Formula & Symmetry & System & Theory & ¹³C hyperfine tensor eigenvalue with the smallest absolute value [MHz] & Intermediate-magnitude principal value of the ¹³C hyperfine tensor [MHz] & ¹³C hyperfine principal value A$_{zz}$ (largest in magnitude) [MHz] & Core contribution to A$_{iso}$(¹³C) [MHz] \\
\hline
4H-SiC & P6$_3$mc & magnesium-on-silicon substitution neighboring a vanadium-on-silicon substitution, 4H polytype, charge 0, spin 1/2, on the hexagonal site of Si and the quasi-cubic site of Si, about C1 symmetry, nucleus: C with 4 Si at 1.88 to 1.90 Å, 2.89 Å from the atom with the most spin & HSE06 hybrid DFT & 3.15 & 3.23 & 31.4 & -10.5 \\
C & Fd$\bar{3}$m & Ge$_{\mathrm{C}}$-N$_{\mathrm{C}}$ complex, charge 0, spin 1/2, about Cs symmetry, nucleus: C with 4 C at 1.49 to 1.55 Å, 1.49 Å from the atom with the most spin, mean of 2 alike & HSE06 hybrid DFT & -24.6 & -27.1 & -28.1 & 3.24 \\